First-principles data

r2SCAN+rVV10//rev-vdW-DF2 gives the reaction BH3* + F* → BH2* + HF* on Mo(110) precovered with 7.1 F per nm² (1.12 nm² cell) (remark: the same calculation in rev-vdW-DF2 missed its lab check on clean surfaces' barriers; the layer rearranges into a higher form than its reference, and a lower one may exist) an activation barrier from the separately adsorbed reactants of 1.62 eV and an energy of the transition state less that on the clean surface, both relative to the gas of 0.34 eV.
rev-vdW-DF2 gives the Ni2Si(111) surface (No. 62) (outer planes as cut: Ni/Ni/Si/Si at depths of 0.0/0.2/0.7/0.9 Å, axes: 5.0 × 3.7 × 7.0 Å) (remark: not checked against measurements) a work function of 4.91 eV. Experiment gives Ni2Si (Pnma) a work function of 4.94 eV.
r2SCAN with semicore states gives a Zn atom (bonded to 4 O at 1.90 to 2.05 Å) (the higher in coupling of 2 such) in amorphous oxide of In and Zn in the atomic ratio 1:3 (defect-free, melt-quenched sample 3) (remark: such values missed their lab check; a learned potential made the glass; the sign means little, as η is near 1) a quadrupole coupling C_Q of ⁶⁷Zn of 16.4 MHz.
LDA on r2SCAN+rVV10 geometries gives La(Hf) substitutional point defect at the 180° domain wall with (100) wall plane in FE orthorhombic Pca2_1 Hf0.5Zr0.5O2 (domains sharing one tetragonal pattern with their polar layers in register, cation types alternating plane by plane along c, charge -1, defect site (0, 0, 0) of the paraelectric parent cell, wall coverage of one defect per 51 Å²) (remark: not checked against measurements; uncorrected for its images' field, which can attract the wall) a size of its energy difference between the two domains of 0.028 eV.
PBEsol on r2SCAN geometries gives interstitial La in amorphous WN (inserted into the largest voids, then relaxed, average over sites) (remark: not checked against measurements; a learned potential made the glass) a solution energy (against bulk La) of -1.81 eV.
r2SCAN+rVV10 gives polar orthorhombic (Pca21) HfO2 ((001) film at +3% biaxial strain, uniform polarization reversal with the polar and spacer layers swapping roles) (remark: this method missed its lab check; real films switch at far lower fields) an intrinsic coercive field from the path's steepest slope (forward) of 9.3 MV/cm and an intrinsic coercive field from the path's steepest slope (backward) of 9.2 MV/cm.
HSE06-D3(BJ) on r2SCAN+rVV10 geometries gives a rhombohedral-stacked WSe2 bilayer in the AbA BcB configuration (at 4 GPa vertical pressure, sites listed from the bottom up, capitals for anions) (remark: not checked against measurements) an electrostatic potential step (vacuum above minus below) of -92.4 mV.
DFT (r2SCAN) predicts that wurtzite-type AlN with magnesium substituted on 4.17% and hafnium on 4.17% of the cation sites (fully relaxed, single Al44Mg2Hf2N48 SQS, single domain) (remark: not checked against measurements) has an elastic constant C11 of 380 GPa, an elastic constant C12 of 138 GPa, an elastic constant C13 of 111 GPa, an elastic constant C33 of 342 GPa and an elastic constant C44 of 116 GPa.
B2GP-PLYP-D3(BJ)//ωB97X-D3(BJ) gives the gas-phase dissociative ionization e⁻ + AlCl2(NHMe) → AlCl(NHMe)⁺ + Cl + 2 e⁻ (remark: not checked against measurements) a thermochemical threshold energy at 0 K of 12.19 eV.
ωB97M(2)//ωB97M-V predicts that the gas-phase reaction WBr5 + H2 → WHBr4 + HBr (remark: not checked against measurements; spin-orbit coupling is treated only roughly) has an activation enthalpy at 298 K (one step, from separated reactants) of 93.1 kJ/mol.
DFT (r2SCAN) predicts that an O atom (bonded to 3 Ga; 2.32 Å from the defect) at an O vacancy holding one H (charge -1; as H on metal; the missing O was bonded to 4 Ga; nearest metals Ga at 1.2 Å, Ga at 1.5 Å, Ga at 3.2 Å, Ga at 3.4 Å and Ga at 3.4 Å) in amorphous Ga2O3 (remark: not checked against measurements; a learned potential made the glass; metals trap two of the electrons, and in HSE06 such forms are almost never as stable as charge +1; without the cell's charged background, about 0.2 eV higher per unit of positive charge; with the core hole its sign may differ) has an initial-state O 1s binding-energy shift (relative to its element's mean in the defect-free film) of 0.14 eV and an initial-state O 1s binding-energy shift (relative to the same atom without the defect) of -0.17 eV.
DFT (r2SCAN) gives 4H-SiC (P63mc) with Sb on 2.78% of the C sites (1.3×10²¹ cm⁻³) (periodic array of neutral dopants, site beside 4 Si (hexagonal), at the undoped r2SCAN lattice, a competing form, moved to the site beside 4 Si (quasi-cubic), site symmetry 3m) (remark: not checked against measurements) an energy relative to the preferred form with site symmetry 3m of 0.04 eV, a mean nearest-neighbor distance of Sb of 2.303 Å, a shortest nearest-neighbor distance of Sb of 2.300 Å, a longest nearest-neighbor distance of Sb of 2.312 Å and a displacement of Sb from the lattice site of 0.06 Å.
HSE06+D3(BJ)//r2SCAN+rVV10 predicts that a 4-atom Ni cluster on α-cristobalite SiO2(101) with 4.9 F per nm² (lowest form found, unreacted with the surface) (remark: the same calculation in r2SCAN+rVV10 missed its lab check; rests on an intact structure that is metastable against reacting with the surface; the program warned about an electronic state) has an energy to split into adsorbed clusters of 2 and 2 atoms of 1.75 eV.
RPBE//rev-vdW-DF2 gives the elementary step CH3C(O)CC(CH3)O* → CH3CCC(CH3)O* + O* at the Al/Ni-terminated (110) surface of NiAl an activation barrier from the adsorbed reactant of 0.99 eV.
r2SCAN+rVV10 gives tetragonal (P42/nmc) Hf0.5Zr0.5O2 with Sc on 6.25% of the cation sites, compensating vacancies on 1.56% of the O sites and uncompensated vacancies on 3.12% of the O sites (stress-free, one quasi-random Hf15Zr15Sc2O61 cell) (remark: the tetragonal cell is distorted, and is tetragonal only on average) a mean Born effective charge of Sc of 3.93 e, a mean Born effective charge of Hf of 5.34 e, a mean Born effective charge of Zr of 5.08 e and a mean Born effective charge of O of -2.69 e.
PBE0-D3(BJ)//ωB97X-D3(BJ) gives gaseous SnMe3(NMe2) (name: (dimethylamido)trimethyltin) (remark: not checked against measurements) a vertical ionization energy of 7.42 eV and an adiabatic ionization energy of 6.83 eV.
r2SCAN+rVV10 gives the reaction O-H* + Hf(NMe2)4 → O-Hf(NMe2)3* + HNMe2 (Hf(NMe2)4 = tetrakis(dimethylamido)hafnium) at a full inhibitor layer of bis(dimethylamino)dimethylsilane (bound by SiMe2(NMe2)2 + H* → SiC4H12N* + C2H7N; 1.8 per nm²) on amorphous Al2O3 surface with an OH density of 7.2 nm⁻² (supercell area of 1.11 nm²) (remark: not checked against measurements; one patch of a glass that a learned potential made; the slab has a lower form; the top may be a constrained point on the way into the layer) a transition-state energy (relative to the separated reactants) of -0.32 eV and an activation barrier (from the adsorbed state) of 0.33 eV.
DD-PBE0 gives an interstitial O2 molecule in amorphous InGaZnO4 of low density (5.24 g/cm³) (at a site beside a void where it rests at charge 0 as a triplet O2 molecule, with O bonded to no metal, and O bonded to no metal) (remark: a learned potential made the glass; not checked against measurements, and a related check on crystals missed; one site in one model; includes a lasting rearrangement of the glass) a transition level below conduction band (0/-2) of 0.72 eV, a transition level below conduction band (0/-1) of 0.88 eV and a transition level below conduction band (-1/-2) of 0.55 eV.
ωB97X-D3(BJ) predicts that gaseous Ge(dmamp) (name: (1-dimethylamino-2-methyl-2-propoxo)germanium) has a Hirshfeld charge on the Ge atom of 0.01 e, a Hirshfeld charge on the 1-dimethylamino-2-methyl-2-propoxo ligand of -0.01 e, a Hirshfeld spin population on the Ge atom of 0.81 and a Hirshfeld spin population on the 1-dimethylamino-2-methyl-2-propoxo ligand of 0.20.
ωB97X-D3(BJ) gives gaseous GeMeCl (name: chloro(methyl)germanium) a Ge-C distance of 1.977 Å, a Ge-Cl distance of 2.192 Å and a C-Ge-Cl angle of 96 degrees.
r2SCAN-D4//ωB97X-D3(BJ) gives the gas-phase oxidative addition Ir(acac)(cod) + H2O → IrH(acac)(cod)(OH) (acac: acetylacetonate, cod: 1,5-cyclooctadiene) (remark: the same calculation in ωB97M-V missed its lab check on activation energies) an activation enthalpy at 298 K (from separated reactants, singlet path) of 113.4 kJ/mol.
r2SCAN ΔSCF predicts that Pt on Si's site in beta-Si3N4 (P63/m) (charge 0, atom: Si with 4 N at 1.71 to 1.81 Å, 3.5 Å from the defect) (remark: such values missed their lab check; the frozen core may make Si's shifts 10 to 20% too large) has a core-level Si 2p binding-energy shift (relative to the perfect crystal) of 0.35 eV, an initial-state part of the Si 2p shift (relative to the perfect crystal) of 0.42 eV and a final-state (screening) part of the Si 2p shift (relative to the perfect crystal) of -0.07 eV.
ωB97M-V without VV10//ωB97X-D3(BJ) predicts that gaseous CdH2 (name: cadmium dihydride) (remark: not checked against measurements) has a mean static electronic polarizability of 5.26 Å³.
rev-vdW-DF2 on r2SCAN+rVV10 geometries predicts that single rhenium adatom on suspended monolayer PtS2 (1T polytype) without defects (remark: the same calculation in r2SCAN+rVV10 missed its lab check; may not be converged; a second code binds it more weakly) has a binding energy (at its deepest site, against the free atom, positive if bound) of 5.26 eV and an energy relative to the free atom (at the transition state for passing through) of -3.66 eV.
ωB97X-D3(BJ) gives gaseous SiF2(NH2)2 (name: diaminodifluorosilane) a Si-F distance (center to ligand) of 1.597 Å, a Si-N distance (center to ligand) of 1.688 Å, a F-Si-F angle of 104 degrees, a smallest F-Si-N angle of 105 degrees, a largest F-Si-N angle of 116 degrees and a N-Si-N angle of 111 degrees.
B3LYP-D4/C-PCM predicts that the first intermediate in the aqueous cleavage of the Si-N bond of Si(NH2)F2-NH2 (a cluster model of silicon nitride) by water (3 further explicit waters, in pure water, associative path; at this point: adduct) has a Si-N distance (bond to the leaving group) of 1.725 Å, a Si-O distance (new bond) of 1.985 Å and an angle between the new bond and the bond to the leaving group of 85 degrees.
r2SCAN+rVV10 gives wurtzite-type AlN with calcium substituted on 16.7% and titanium on 16.7% of the cation sites (stress-free, one Al32Ca8Ti8N48 SQS, most favourable unconstrained ferroelectric reversal path identified in a cell of 48 f.u.) (remark: not checked against measurements) a switching barrier of 61.0 meV per formula unit.
DFT (r2SCAN) gives a carbon-for-nitrogen substitution in Si2N2O (No. 36) (charge -1, C1 symmetry, atom: the defect's C, with 3 Si as neighbours) a single-atom (Einstein) wavenumber (stiffest axis, with all other atoms held) of 1037 cm-1, a single-atom (Einstein) wavenumber (middle axis, with all other atoms held) of 1003 cm-1 and a single-atom (Einstein) wavenumber (softest axis, with all other atoms held) of 413 cm-1.
harmonic transition-state theory on r2SCAN+rVV10//rev-vdW-DF2 gives the reaction CCHCCCH(C)O* → CCHCC* + CCHO* on Ru(10-15) (remark: the same calculation in rev-vdW-DF2 missed its lab check on barriers) a log10 of the forward rate constant in s⁻¹ (200 °C) of 8.6, a log10 of the forward rate constant in s⁻¹ (300 °C) of 9.5, a log10 of the forward rate constant in s⁻¹ (400 °C) of 10.1 and a log10 of the backward rate constant in s⁻¹ (300 °C, per site at unit coverages) of -2.2.
r2SCAN ΔSCF predicts that the mean line of the regular O atoms 3 to 5.5 Å from the metal in the monoclinic HfO2(001) in a stack of m-HfO2(001) between two TaC(001) contacts (remark: one small model of the interface; the oxide's binding energies are probably too high) has a core-level O 1s binding energy (from the Fermi level, calibrated to one measured line) of 531.59 eV.
r2SCAN+rVV10 gives the reaction Cl* + H* → HCl(g) (recombinative desorption) at the two atoms of one dimer (Si-Cl and Ge-H) on otherwise clean Si0.75Ge0.25(001)-(2×1) coherently strained to Si (−1.0% strain) (surface supercell of 2.36 nm²) (remark: this method missed its lab check on barriers; no saddle was found; one random arrangement of the alloy) an activation barrier of 2.44 eV and an overall barrier (largest rise from any state to a later one, desorption included) of 2.44 eV.
RPBE gives C solute at an interstitial site of the Σ27 (1 -4 1)/(-11 -4 5) asymmetric boundary in fcc Rh, 35.4° (129 sites prescreened with a machine-learned potential, this one at rank 92 from the most stable, 1.09 solute atoms per square nanometre) (remark: not checked against measurements) a segregation energy from its most stable site in bulk Rh (negative if bound) of 0.29 eV.